Calculated properties

At the r2SCAN+D3(BJ) level, As4Te5 (P21/m) shows a computed VBM–CBM gap of 0.82 eV.